Computed values

orthorhombic CaLu2O4 (Cmcm); DFT-r2SCAN; mean Bader basin volume (Ca): 11.8 Å³; mean Bader basin volume (Lu): 11.8 Å³; mean Bader basin volume (O): 14.5 Å³
trigonal CaHfO8P2 (P-3m1); DFT-r2SCAN; mean Bader basin volume (Ca): 12.8 Å³; mean Bader basin volume (Hf): 9.9 Å³; mean Bader basin volume (P): 2.7 Å³; mean Bader basin volume (O): 15.8 Å³
kingstonite (Rh3S4) (C2/m); DFT-r2SCAN; mean Bader basin volume (Rh): 14.7 Å³; mean Bader basin volume (S): 16.9 Å³
tetragonal Co5Sc2Si2Sn (P4/mbm); DFT-r2SCAN; mean Bader basin volume (Sc): 10.4 Å³; mean Bader basin volume (Co): 14.7 Å³; mean Bader basin volume (Sn): 18.7 Å³; mean Bader basin volume (Si): 12.2 Å³
orthorhombic HfPd4Zn3 (Pmma); DFT-r2SCAN; mean Bader basin volume (Hf): 12.6 Å³; mean Bader basin volume (Pd): 17.8 Å³; mean Bader basin volume (Zn): 12.1 Å³
monoclinic CKO7PSn (P21); DFT-r2SCAN; mean Bader basin volume (K): 21.4 Å³; mean Bader basin volume (Sn): 10.0 Å³; mean Bader basin volume (C): 3.3 Å³; mean Bader basin volume (P): 2.7 Å³; mean Bader basin volume (O): 16.4 Å³
monoclinic H5LaPt (C2/c); DFT-r2SCAN; mean Bader basin volume (La): 20.6 Å³; mean Bader basin volume (Pt): 21.7 Å³; mean Bader basin volume (H): 6.4 Å³
rhombohedral Pu3Rb4SbTe8 (R-3m); r2SCAN+rVV10; mean Bader basin volume (Rb): 30.1 Å³; mean Bader basin volume (Pu): 23.7 Å³; mean Bader basin volume (Sb): 25.8 Å³; mean Bader basin volume (Te): 49.2 Å³
rhombohedral Ir5O15Sr6 (R32); DFT-r2SCAN; mean Bader basin volume (Sr): 16.5 Å³; mean Bader basin volume (Ir): 13.2 Å³; mean Bader basin volume (O): 12.8 Å³
orthorhombic GdMnS3Tl (Cmcm); r2SCAN+rVV10; mean Bader basin volume (Tl): 30.0 Å³; mean Bader basin volume (Gd): 16.5 Å³; mean Bader basin volume (Mn): 12.6 Å³; mean Bader basin volume (S): 29.8 Å³
In3AlO6 (R-3); DFT-r2SCAN; mean Bader basin volume (In): 12.1 Å³; mean Bader basin volume (Al): 3.3 Å³; mean Bader basin volume (O): 13.1 Å³
monoclinic AlFe3Pd6 (P21/m); DFT-r2SCAN; mean Bader basin volume (Fe): 11.1 Å³; mean Bader basin volume (Pd): 16.9 Å³; mean Bader basin volume (Al): 6.7 Å³
monoclinic GeSi2Te3Y6 (C2/m); r2SCAN+rVV10; mean Bader basin volume (Y): 16.5 Å³; mean Bader basin volume (Ge): 35.6 Å³; mean Bader basin volume (Si): 35.5 Å³; mean Bader basin volume (Te): 40.6 Å³
orthorhombic Al3Ga2Ti3 (Pmmm); DFT-r2SCAN; mean Bader basin volume (Ti): 12.3 Å³; mean Bader basin volume (Ga): 20.9 Å³; mean Bader basin volume (Al): 15.3 Å³
monoclinic AgBr5LaRb (C2/c); r2SCAN+rVV10; mean Bader basin volume (Rb): 30.0 Å³; mean Bader basin volume (Ag): 25.0 Å³; mean Bader basin volume (La): 21.8 Å³; mean Bader basin volume (Br): 42.2 Å³
tetragonal BrCrLi6O5 (I-4m2); r2SCAN+U; mean Bader basin volume (Li): 3.2 Å³; mean Bader basin volume (Cr): 7.4 Å³; mean Bader basin volume (Br): 36.4 Å³; mean Bader basin volume (O): 17.2 Å³
Cu2Zn8Ga (C2/m); DFT-r2SCAN; mean Bader basin volume (Cu): 14.3 Å³; mean Bader basin volume (Zn): 14.4 Å³; mean Bader basin volume (Ga): 17.4 Å³
CaAgIn4 (Cmcm); DFT-r2SCAN; mean Bader basin volume (Ca): 15.8 Å³; mean Bader basin volume (Ag): 23.2 Å³; mean Bader basin volume (In): 27.4 Å³
tetragonal La3NZn (P4/mbm); r2SCAN+rVV10; mean Bader basin volume (La): 25.9 Å³; mean Bader basin volume (Zn): 35.1 Å³; mean Bader basin volume (N): 14.9 Å³
trigonal CdF6LiSc (P-31c); DFT-r2SCAN; mean Bader basin volume (Li): 2.9 Å³; mean Bader basin volume (Cd): 14.4 Å³; mean Bader basin volume (Sc): 8.1 Å³; mean Bader basin volume (F): 14.6 Å³
TaWPd6 (Pmm2); DFT-r2SCAN; mean Bader basin volume (Ta): 12.8 Å³; mean Bader basin volume (W): 14.2 Å³; mean Bader basin volume (Pd): 15.5 Å³
tetragonal AlRh2Zr (P4/mmm); DFT-r2SCAN; mean Bader basin volume (Rh): 21.2 Å³; mean Bader basin volume (Zr): 13.2 Å³; mean Bader basin volume (Al): 5.8 Å³
hexagonal NSnZr2 (P63/mmc); DFT-r2SCAN; mean Bader basin volume (Zr): 14.5 Å³; mean Bader basin volume (Sn): 27.5 Å³; mean Bader basin volume (N): 12.7 Å³
orthorhombic Cs2O4Te (Pnma); DFT-r2SCAN; mean Bader basin volume (Cs): 36.6 Å³; mean Bader basin volume (Te): 13.0 Å³; mean Bader basin volume (O): 20.3 Å³